Formula, Symmetry, System, Method, Remark, Result
HgTaSe2, #187, -, r2SCAN+rVV10, the magnetic order is undecided, magnetic moment 0.19 μB per atom
La4Os6O19, #197, -, r2SCAN meta-GGA, -, formation energy -2.09 eV per atom
CaAsPO6, #188, -, r2SCAN meta-GGA, -, bulk modulus 148 GPa
Sr2Pt2Au, #71, -, r2SCAN meta-GGA, -, formation energy -0.89 eV per atom
HgGa2S2, #166, -, r2SCAN+rVV10, -, volume 23.0 Å³ per atom
Sr2YIrO6, #14, -, r2SCAN meta-GGA, -, largest atomic moment 0.86 μB; magnetisation 0.17 T; size of the spin polarisation at Fermi level 100 %; lead of parallel spins over the best other order 12 meV per magnetic atom
CaHfV2O8, I-4, temperature: 300, "Boltzmann equation in PET-MAD, on a structure that the potential relaxed and DFT didn't", -, "mean lattice thermal conductivity at 300 K by the Boltzmann equation in a learned potential 4.08 W/(m K); lattice thermal conductivity in its best direction at 300 K by the Boltzmann equation in a learned potential 4.62 W/(m K); lattice thermal conductivity in its worst direction at 300 K by the Boltzmann equation in a learned potential 2.99 W/(m K); ratio of the best direction's lattice thermal conductivity to the worst's at 300 K by the Boltzmann equation in a learned potential 1.54; mean lattice thermal conductivity with one isotope of each element at 300 K by the Boltzmann equation in a learned potential 4.09 W/(m K); mean width of the phonons, as a share of their frequency, at 300 K by the Boltzmann equation in a learned potential 2.18 %"
Zr2Nb3In, #123, -, r2SCAN with the coupling to phonons, -, Sommerfeld coefficient γ in r2SCAN 32.25 mJ/(mol K²)
Sr2HgAs2, #36, -, r2SCAN's bands fitted to HSE06's (with spin-orbit coupling), -, "band gap of the bands used, in HSE06 with spin-orbit coupling 0.65 eV"
NaBiSe2 (21-34) surface, #166, -, r2SCAN+rVV10, -, surface energy 0.49 J/m²
CsCl-type RuSi, Pm-3m, -, r2SCAN meta-GGA, -, "resistivity at 300 K of a square wire 8 nm wide in r2SCAN, with any correction for spin-orbit coupling 24.8 μΩ cm; Drude lifetime of the electrons at 300 K in r2SCAN, with any correction for spin-orbit coupling 32.6 fs; phonon-limited resistivity at 77 K by Ziman's formula in r2SCAN, with any correction for spin-orbit coupling 0.63 μΩ cm; plasma energy in r2SCAN, with any correction for spin-orbit coupling 5.74 eV; rise of the phonon-limited resistivity with temperature at 300 K in r2SCAN, with any correction for spin-orbit coupling 0.381 % per K; ratio of the highest to the lowest resistivity by direction in r2SCAN, with any correction for spin-orbit coupling 1.00"
CsTlCl2, #225, -, r2SCAN meta-GGA, -, magnetic moment 0.00 μB per atom
PbBiO2Cl, #62, -, r2SCAN+rVV10, -, magnetic moment 0.00 μB per atom
Ba2InTaO6, #225, -, HSE06 hybrid DFT, -, theoretical least direct gap 5.97 eV; theoretical band gap with spin-orbit coupling 5.88 eV; density 7.77 g/cm³; energy above competing phases -65 meV/atom
Ti(SeO3)2, #205, -, "HSE06, on the structure from r2SCAN+rVV10, of the electrons alone, at long wavelengths", -, birefringence in HSE06 0.000; refractive index in HSE06 1.963
MoGe, #198, spin-orbit: if heavy, anisotropic Eliashberg theory in r2SCAN, -, "superconducting temperature by anisotropic Eliashberg theory in r2SCAN, with any correction for spin-orbit coupling 9.6 K"
Ag2CuTaTe4 (100) surface, #111, -, r2SCAN meta-GGA, may be polar, surface energy 0.41 J/m²
tetragonal ZrOS, -, "gap: G0W0, wavelength: 193, thickness: 500", r2SCAN with independent particles and G0W0's gap, -, spread of the onset of absorption between polarisations 0.33 eV; absorption coefficient at 193 nm 146.94 per μm; limiting solar efficiency of a film 500 nm thick 12.0 %; electronic permittivity by independent particles 8.43
Pr8YGa, #164, -, r2SCAN meta-GGA, -, formation energy -0.07 eV per atom
CuSi4O8N2Cl, #11, -, HSE06 hybrid DFT, -, theoretical band gap 3.25 eV
YSi3, #139, -, r2SCAN meta-GGA, -, theoretical band gap 0.00 eV
TlEu6Ag3Te14 (10-11) surface, #193, -, r2SCAN+rVV10, perhaps lowered by a distortion, surface energy 0.54 J/m²
HfGeS3 (001) surface, #62, -, r2SCAN meta-GGA, -, surface energy 0.06 J/m²
CsAg, Fm-3m, -, r2SCAN+rVV10, -, shear modulus 3 GPa; Young's modulus 8 GPa